Simulation summary

tetragonal BaTiO3 [P4mm], interstitial Mn by DD-RSH-CAM (remark: the perfect host is probably unstable at 0 K) => d_min(Mn–O), q = +3 1.85 angstrom, d_min(Mn–O), q = +2 1.99 angstrom, d_min(Mn–O), q = +1 1.98 angstrom
α-TeO2 [P41212], Mn on Te's site by HSE => d_min(Mn–O), q = +3 1.52 angstrom, Mn displacement from the ideal lattice site, charge state +3 0.55 angstrom, d_min(Mn–O), q = +2 1.53 angstrom, Mn displacement from the ideal lattice site, charge state +2 0.45 angstrom, d_min(Mn–O), q = 0 1.70 angstrom, Mn displacement from the ideal lattice site, charge state 0 0.34 angstrom